DFT results

aqueous cleavage of the Si-O bond of Si(OSi(OH)3)(OH)2-OSi(OH)3 (a cluster model of SiO2) by HF2⁻, 3 additional explicit water molecules, 1 M etchant, associative mechanism | ωB97M-V/C-PCM//B3LYP-D4 (remark: this method missed its lab check) | Gibbs energy barrier at 25 °C (largest rise from the reactants or any minimum reached first): 44.4 kJ/mol | log10 of the Eyring rate per bond in s⁻¹ (25 °C, 1 mol/L of etchant): 5.0
aqueous Ge(OH)3-OGeH3 + HF2⁻ reaction (Ge–O cleavage, GeO2 cluster model), 3 additional explicit water molecules, 1 M etchant, associative mechanism | PBE0-D3(BJ)/SMD//B3LYP-D4 (remark: this method missed its lab check) | Gibbs energy barrier at 25 °C (largest rise from the reactants or any minimum reached first): 41.7 kJ/mol | log10 of the Eyring rate per bond in s⁻¹ (25 °C, 1 mol/L of etchant): 5.5
aqueous cleavage of the Si-O bond of Si(OSiH3)2(OH)-OSiH3 (a cluster model of SiO2) by water (helped by acetic acid), 3 additional explicit waters, etchant concentration 1 mol/L, associative mechanism, alternative to the lowest-energy path located | PBE0-D3(BJ)/SMD//B3LYP-D4 (remark: this method missed its lab check) | Gibbs energy barrier at 25 °C (largest rise from the reactants or any minimum reached first): 84.1 kJ/mol
the aqueous cleavage of the Si-N bond of SiF3-N(SiH3)2 (a cluster model of silicon nitride) by water (helped by F⁻), 3 further explicit waters, etchant at 1 mol/L, a second alternative to the lowest path found, associative path | LC-ωPBE-D3(BJ)/SMD//B3LYP-D4 (remark: this method missed its lab check; rough, as a constrained structure stands in for a saddle; ωB97M-V's Si-N barriers are far below those from measured etch rates) | Gibbs energy barrier at 25 °C (largest rise from the reactants or any minimum reached first): 77.1 kJ/mol
the aqueous cleavage of the Si-O bond of SiF2-O in the ring SiF2O(SiH2O)3 (a cluster model of SiO2) by OH⁻, 3 further explicit waters, etchant at 1 mol/L, associative path | ωB97M-V/C-PCM//B3LYP-D4 (remark: this method missed its lab check) | Gibbs energy barrier at 25 °C (largest rise from the reactants or any minimum reached first): 59.8 kJ/mol | log10 of the Eyring rate per bond in s⁻¹ (25 °C, 1 mol/L of etchant): 2.3
Ge–H bond cleavage by F⁻ in the germanium cluster model Ge(GeH3)(OH)2–H in aqueous solution, 3 additional explicit waters, etchant concentration 1 mol/L, associative mechanism, alternative to the lowest-energy path located | ωB97M-V/SMD//B3LYP-D4 (remark: this method missed its lab check; ωB97M-V's barriers for Ge and SiGe are far above those from measured etch rates) | Gibbs energy barrier at 25 °C (largest rise from the reactants or any minimum reached first): 149.9 kJ/mol
cleavage of the Ge–O bond of Ge(OH)3-OH by HF in the presence of H3O⁺ in water, 1 M pre-complexed etchant, +3 explicit H2O, associative route | r²SCAN-D4/SMD//B3LYP-D4 (remark: this method missed its lab check) | Gibbs energy barrier at 25 °C (largest rise from the reactants or any minimum reached first): 29.4 kJ/mol | log10 of the Eyring rate per bond in s⁻¹ (25 °C, 1 mol/L of preassociated etchant): 7.7
cleavage of the Si–Si bond in the Si cluster model SiH2(SiH3)-SiH3 by aqueous H2F3⁻, 3 additional explicit water molecules, 1 M etchant, associative mechanism | ωB97M-V/C-PCM//B3LYP-D4 (remark: this method missed its lab check) | Gibbs energy barrier at 25 °C (largest rise from the reactants or any minimum reached first): 107.3 kJ/mol | log10 of the Eyring rate per bond in s⁻¹ (25 °C, 1 mol/L of etchant): -6.0